Simulation summary

Within DFT (PBE), orthorhombic HfIr3Co2RhAs4 [Amm2] is found to have a mean distance from Co to its 2 nearest neighbours of 2.442 Å.